First-principles data

Formula  Symmetry  System  Method  Mean distance from H to 3 W neighbours (for the defect's H) [Å]
2H-WS2  P63/mmc  Mo on W's site next to interstitial H, 2H polytype, at the measured lattice, charge +1, Cs symmetry  RPBE  1.853